First-principles data

A Cl atom (bonded to Si, and to Ru of the surface) of intact adsorbed SiMe3Cl on pristine RuAl(110) (surface coverage 1.00 nm⁻²) was studied in RPBE ΔSCF on r2SCAN+rVV10 geometries (remark: not checked against measurements; at best metastable, as a reacted form is lower), where its core-level Cl 2p3/2 binding-energy shift (relative to Cl bonded to Si in gaseous SiMe3Cl, after adding the adsorbate-free surface's work function) equals -0.77 eV.
Within PBEsol ΔSCF on r2SCAN+rVV10 geometries, a Cl atom (bonded to Zr, and to Ga of the surface) of intact adsorbed ZrCl4 on clean surface of InGaZnO4 in the amorphous phase (surface coverage 0.86 nm⁻²) (remark: not checked against measurements; one small patch, and a learned potential made the glass) is found to have a ΔBE(Cl 2p3/2) vs. Cl bonded to Zr in ZrCl4(g) of -1.41 eV.